First-principles data

Crystal & Space group & System & Theory & Result \\
\hline
Fe$_2$Pt$_2$PdNi$_2$ & No. 12 & +1% [001] uniaxial strain, lateral dimensions fixed & BEEF-vdW & density of states within about 0.2 eV of the Fermi energy 0.851 states/eV per atom; DOS spin polarization near E$_F$ -61.99 %; largest local spin magnetic moment μ$_{spin}$ 2.892 μ_B \\
BaMoO4 & I41/amd & - & DFT (LDA) & average electron effective mass 1.01 m_0 \\